Calculations on B19 WIr with DFT-PBEsol yield an average DOS within approximately ±0.4 eV of the Fermi level of 0.625 states/eV per atom.

Calculations on MnFeNi14 in P4/mmm with DFT (r2SCAN) yield an average DOS within approximately ±0.4 eV of the Fermi level of 0.934 states/eV per atom, a spin polarization near E_F of -68.12 % and a largest on-site spin moment of 3.533 μ_B.